compound  system  functional  closest zinc–silicon distance, charge state -1 [Å]  off-center displacement of Zn (charge state -1) [Å]  closest zinc–silicon distance, charge state -2 [Å]  off-center displacement of Zn (charge state -2) [Å]
diamond cubic silicon  Zn substitutional  DD-RSH-CAM  2.35  0.02  2.34  0.03